Formula; Case; Method; Remark; Result
Si(100)-(2×1), with one H on each dimer atom; one impact of a neutral 15 eV Ar atom, incident along the normal, on a line that passes 1.92 Å from Si 1.2 Å below the top and 0.14 Å from Si 2.5 Å below the top, slab at 0 K; r²SCAN molecular dynamics; one trajectory, not a mean; "greatest depth of the Ar (below the host's highest atom, negative above it) 1.20 Å; closest approach of the projectile to any H atom 2.77 Å; closest approach of the projectile to any Si atom 1.84 Å; greatest recoil energy of any of the slab's Si atoms 3.08 eV; greatest recoil energy of any of the slab's H atoms 0.14 eV"
uncovered Ru(0001) substrate; one impact of a neutral 50 eV Ar atom, normal incidence, aim line 1.49 Å off one topmost Ru and 1.54 Å off a second topmost Ru, 0 K; r²SCAN molecular dynamics; one trajectory, not a mean; "greatest depth of the Ar (below the host's highest atom, negative above it) 1.77 Å; closest approach of the projectile to any Ru atom 1.62 Å; greatest recoil energy of any of the slab's Ru atoms 5.99 eV"